First-principles data

## GaIn2Sc2Y2N7 (Imm2, #44)
HSEsol results
remark: doubtful: it includes the strain energy of another functional's geometry
mixing enthalpy with respect to Imm2 Y2Sc2In3N7 and Imm2 Y2Sc2Ga3N7: 21.20 meV atom⁻¹